DFT results

Within r2SCAN, HfTiSi2O8 in C222 (-2.25% uniaxial strain along [010]) is found to have a lowest q = 0 optical phonon frequency ν_opt (minus sign if imaginary) of 122.2 cm⁻¹.